[DFT-PBEsol] ThCrS3 (001) [Pnma, #62], slab thickness = 8.8 Å (remark: not the ground state): work function = 4.23 eV
[r2SCAN+D3(BJ)] ordered W0.75Mo0.25S0.75Se1.25 [P3m1, #156], Va_S[0] defect (site 2 of 3), 36-atom simulation cell: average nearest-neighbor outward relaxation at the defect site = -0.022 angstrom, maximum atomic displacement in the host lattice = 0.055 angstrom
[DFT-r2SCAN] Rh2MoO6 (001) [P4_2/mnm, #136], slab thickness = 4.5 Å: DOS near EF (about ±0.2 eV) = 0.419 states/eV per atom
[BEEF-vdW] BaAu2GaSi [Cmme, #67]: DOS near EF (about ±0.4 eV) = 0.511 states/eV per atom